Computed values

single Ru adatom on the Co(0001) surface alloy with 25 at.% Bi in the outermost layer; RPBE (remark: the added element's arrangement is assumed); distance to the closest Co atom at the transition state for the easiest surface hop: 2.24 Å; h_TS of the easiest hop (zero at the clean surface's outermost atom): 0.56 Å; q_Bader(TS), lowest-barrier hop: -0.23 e; magnitude of the adatom's Hirshfeld spin moment at the transition state of the lowest-barrier hop: 1.49 μB